{"compound": "Cl replacing O in the TiN(001) / a-ZrO2 / TiN(001) stack with 5.2 O atoms per nm² in excess", "system": "site coordinated to 1 Ti and 2 Zr, 2.1 Å from the electrode's surface plane at interface 1, 8.6×10¹³ cm⁻²", "method": "LAK", "remark": "one site in one model", "number of electrons transferred from the defect to the electrode (Bader)": 0.29, "net atomic charge of Cl from Bader analysis [e]": -0.70}
{"compound": "O vacancy in a Ti3AlC(001)/monoclinic HfO2(001)/Ti3AlC(001) stack", "system": "N = 7.5×10¹³ cm⁻², m-HfO2 site coordinated to 4 Hf, 4.3 Å from the electrode's outermost plane at interface 2", "method": "LAK", "remark": "one site in one model; unstable Bader basins", "number of electrons transferred from the defect to the electrode (Bader)": -0.03}
{"compound": "F interstitial in an Ru(0001)/amorphous HfO2/Ru(0001) stack", "system": "interface 1, 7.4 Å from the electrode's outer plane, in the amorphous HfO2 film, 10.5×10¹³ /cm²", "method": "DFT-HSE06", "remark": "one site in one model; includes another atom's leaving its site; run without spin", "number of electrons transferred from the defect to the electrode (Bader)": -0.59, "d_min of the F atom (bond to Hf) [Å]": 2.130, "net atomic charge of F from Bader analysis [e]": -0.81}